DFT results

* monoclinic SrMgO4 in C2: HSE06 theoretical minimum direct band gap 5.373 eV, hole effective mass (harmonic mean over directions) 1.847 m_e, median energy of optical excitations 12.43 eV